Calculated properties

reaction Ru(acac)3(g) → Ru(s) + 15/4 C2H4(g) + 6 CO(g) + 3/2 CH4(g), acac: acetylacetonate by ωB97M-V with measured sublimation enthalpies (remark: this method missed its lab check) → Δ_rH(298 K) 5.09 eV
the reaction Mo(PhMe)2(g) + 22 (CH3)2NNH2(g) → Mo(s) + 22 HN(CH3)2(g) + 14 HCN(g) + 8 NH3(g) by CCSD(T) with measured sublimation enthalpies → Δ_rH(298 K) -10.29 eV